First-principles data

r2SCAN meta-GGA run on Bi4Sb2Te9, neutral Sb vacancy in a sheet, 30-atom cell finished: height between the outermost atoms = 7.741 Å
DFT (PBEsol) run on WMoCSi (space group P3m1, #156), V(W) (q = 0), 36-atom host supercell finished: density of states within about 0.4 eV of the Fermi level = 0.542 states/eV per atom
DFT-LDA run on AgAl5 (space group C2/m, #12) finished: density of states within about 0.4 eV of the Fermi level = 0.355 states/eV per atom
SCAN run on Mg3Sb2 (space group Pn-3m, #224) finished: theoretical band gap = 0.70 eV [expt.: Mg3Sb2 (α, P-3m1): band gap 0.82 eV (298 K)]
DFT (PBEsol) run on Ga2AlPSb2 (space group P3m1), neutral Sb vacancy (next to 4 Ga), 24-atom cell, from the pure elements (remark: doubtful: it includes the strain energy of another functional's geometry) finished: defect formation energy = 2.59 eV
DFT (PBEsol) run on ordered Mg0.5Cd0.5Te (space group I-42d, #122), (110) facet, 11.4 Å thick film finished: mean distance to the nearest neighbour = 2.760 Å, distance between the film's outermost nuclei = 9.585 Å, shortest distance between two atoms = 2.730 Å
HSE06@PBE run on NaYAsBr (space group R3m, #160), (11-20) facet, 4.1 Å thick film finished: theoretical smallest direct gap = 2.217 eV
DFT (PBEsol) run on MoPt2-type VNi2, (110) facet, 10.2 Å thick film finished: surface energy = 2.57 J/m²
r2SCAN meta-GGA run on Al8C4S3O (space group R3m, #160) finished: mean electron mass = 0.36 electron masses
r2SCAN meta-GGA run on Mn2FeCo3P3 (space group Amm2, #38) (remark: doubtful: it includes the strain energy of another functional's geometry) finished: energy of formation = -0.57 eV per atom
DFT (PBE) run on B1 LuN finished: lattice constant a = 4.734 Å, density = 11.83 g/cm³, mean distance to the nearest neighbour = 2.367 Å, mean distance from Lu to its 6 nearest neighbours = 2.367 Å [expt.: a = 4.76 Å (NaCl type), density 11.59 g/cm³ (NaCl type)]
PET-MAD-S 1.6 (machine-learned potential) run on LiSbSe2 (space group Cm, #8), (010) facet, 5.6 Å thick film finished: surface energy = 0.13 J/m²